Calculated properties

AM05 gives Pb₃Zn₃Se₄Te₂ in P3m1 an electron effective mass of 0.65 mₑ.